Calculations on the (100) surface of TiFeCoGa (F-43m) (ending in FeCo over TiGa and, on the other side, ending in TiGa over FeCo) with r2SCAN yield a mean surface energy of 3.17 J/m² and a mean tensile surface stress averaged over directions of 3.5 N/m. Calculations on the (110) face of A15 SnMo3 (outermost layer Sn, subsurface Mo and, on the other side, outermost layer Mo, subsurface Mo and Mo) with r2SCAN yield a mean surface energy of 2.48 J/m² and a mean tensile surface stress averaged over directions of 4.6 N/m. With r2SCAN, we obtain for the (011) face of orthorhombic CuSi2P3 (Imm2) (outermost layer Cu, subsurface P and, on the other side, outermost layer P, subsurface Si) a mean surface energy of 1.13 J/m² and a mean tensile surface stress averaged over directions of 1.2 N/m. Calculations on the (101) surface of Hf4FeCo (I422) (ending in Hf over Fe and, on the other side, ending in Hf over Co) with r2SCAN yield a mean surface energy of 2.06 J/m² and a mean tensile surface stress averaged over directions of 1.6 N/m. Calculations on the (001) face of orthorhombic Rh2Y3Si3 (Cmcm) (outermost layer YSi, subsurface Y and, on the other side, outermost layer Y, subsurface Rh) with r2SCAN yield a mean surface energy of 1.31 J/m² and a mean tensile surface stress averaged over directions of 1.3 N/m. Calculations on the (01-12) face of rhombohedral IrRh3La2 (R-3m) (outermost layer a half-occupied layer of La, subsurface 2 Rh and, on the other side, outermost layer a half-occupied layer of La, subsurface RhIr) with r2SCAN yield a mean surface energy of 1.63 J/m² and a mean tensile surface stress averaged over directions of 1.9 N/m. Calculations on the (001) surface of Sr2Rh4GaSb3 (P-4m2) (ending in Sr over Rh and, on the other side, ending in Sb over 2 Rh) with r2SCAN yield a mean surface energy of 1.01 J/m² and a mean tensile surface stress averaged over directions of 0.8 N/m. Calculations on the (0001) face of hexagonal Al3Hf3C5 (P6_3/mmc) (outermost layer Al, subsurface C and, on the other side, outermost layer AlC, subsurface Al) with r2SCAN yield a mean surface energy of 1.78 J/m² and a mean tensile surface stress averaged over directions of 3.0 N/m. Calculations on the (100) face of tetragonal Au3BaGe (P4/nmm) (outermost layer BaAuGe, subsurface 2 Au and, on the other side, outermost layer 2 Au, subsurface BaAuGe) with r2SCAN yield a mean surface energy of 0.64 J/m² and a mean tensile surface stress averaged over directions of 0.9 N/m. With r2SCAN, we obtain for the (111) face of CsCl-type RuHf (outermost layer Ru, subsurface Hf and, on the other side, outermost layer Hf, subsurface Ru) a mean surface energy of 2.89 J/m² and a mean tensile surface stress averaged over directions of 2.6 N/m. Calculations on the (20-1) surface of La3Nb8O24 (C2/m) (ending in O over O and Nb2O2 and, on the other side, ending in 2 O over Nb2O4) with r2SCAN yield a mean surface energy of 1.11 J/m² and a mean tensile surface stress averaged over directions of 0.9 N/m. With r2SCAN, we obtain for the (001) face of orthorhombic NiSi2 (Cmce) (outermost layer 2 Si, subsurface Si and, on the other side, outermost layer Si, subsurface 2 Ni) a mean surface energy of 1.50 J/m² and a mean tensile surface stress averaged over directions of -0.1 N/m. Calculations on the (101) face of tetragonal Rh2YbSi2 (I4/mmm) (outermost layer Rh, subsurface Si and, on the other side, outermost layer Yb, subsurface Rh) with r2SCAN yield a mean surface energy of 2.00 J/m² and a mean tensile surface stress averaged over directions of 0.8 N/m. Calculations on the (0001) face of hexagonal Zr5Ge3N (P6_3/mcm) (outermost layer Zr3Ge3, subsurface Zr2N and, on the other side, outermost layer Zr2N, subsurface Zr3Ge3) with r2SCAN yield a mean surface energy of 1.89 J/m² and a mean tensile surface stress averaged over directions of 1.0 N/m. With r2SCAN, we obtain for the (110) face of cubic Tc7U4Ge6 (Im-3m) (outermost layer a half-occupied layer of Tc, subsurface 2 Ge and, on the other side, outermost layer a half-occupied layer of Tc, subsurface U2TcGe2) a mean surface energy of 2.01 J/m² and a mean tensile surface stress averaged over directions of 1.0 N/m. Calculations on the (10-10) face of hexagonal GaMgY (P-62m) (outermost layer GaMgY, subsurface Mg and, on the other side, outermost layer Mg, subsurface Ga) with r2SCAN yield a mean surface energy of 1.38 J/m² and a mean tensile surface stress averaged over directions of 0.5 N/m. Calculations on the (001) surface of Hg2SnSiP4 (I-4) (ending in half a plane of P over HgSi and, on the other side, ending in half a plane of P over HgSn) with r2SCAN yield a mean surface energy of 0.76 J/m² and a mean tensile surface stress averaged over directions of 1.2 N/m. With r2SCAN, we obtain for the (110) face of cubic Al18W2Mg3 (Fd-3m) (outermost layer Mg2WAl3 (out of Mg2WAl4), subsurface 3 Al and, on the other side, outermost layer Al (out of Mg2WAl4), subsurface 3 Al) a mean surface energy of 1.27 J/m² and a mean tensile surface stress averaged over directions of 1.8 N/m. Calculations on the (11-20) face of rhombohedral Al3Ni4Ge (R3) (outermost layer Al, subsurface NiGe and, on the other side, outermost layer Al, subsurface NiAl) with r2SCAN yield a mean surface energy of 1.92 J/m² and a mean tensile surface stress averaged over directions of 2.6 N/m. Calculations on the (110) surface of Zn3BeSe4 (I-42m) (ending in Se over 2 Zn and, on the other side, ending in ZnBeSe2 over Se) with r2SCAN yield a mean surface energy of 0.45 J/m² and a mean tensile surface stress averaged over directions of 0.4 N/m. Calculations on the (001) face of tetragonal PdZr2H2 (I4/mmm) (outermost layer Zr, subsurface 2 H and, on the other side, outermost layer Pd, subsurface Zr) with r2SCAN yield a mean surface energy of 1.92 J/m² and a mean tensile surface stress averaged over directions of 1.7 N/m. With r2SCAN, we obtain for the (110) face of L12 Co3Ti (Pm-3m) (outermost layer TiCo, subsurface 2 Co and, on the other side, outermost layer 2 Co, subsurface TiCo) a mean surface energy of 2.69 J/m² and a mean tensile surface stress averaged over directions of 0.9 N/m. With r2SCAN, we obtain for the (001) face of tetragonal InScY14 (P4/mmm) (outermost layer Y2ScIn, subsurface 4 Y and, on the other side, outermost layer 4 Y, subsurface 4 Y and 4 Y) a mean surface energy of 0.95 J/m² and a mean tensile surface stress averaged over directions of 0.4 N/m. Calculations on the (10-10) face of hexagonal Zn3Cu2Ce (P6/mmm) (outermost layer Cu, subsurface 2 Zn and, on the other side, outermost layer CeZn, subsurface Cu) with r2SCAN yield a mean surface energy of 1.23 J/m² and a mean tensile surface stress averaged over directions of 0.9 N/m.